Al2Ag2TeSe3 in C2 by DFT (PBEsol) → alloy formation enthalpy from the I-42d parent compounds AgAlTe2 and AgAlSe2 8.981 meV atom⁻¹, harmonic average of the effective mass of holes over crystal directions 0.282 m_e
AlAgTeSe in I2_12_12_1 by optB86b-vdW (remark: doubtful: it includes the strain energy of another functional's geometry) → alloy formation enthalpy from the I-42d parent compounds AgAlTe2 and AgAlSe2 13.90 meV atom⁻¹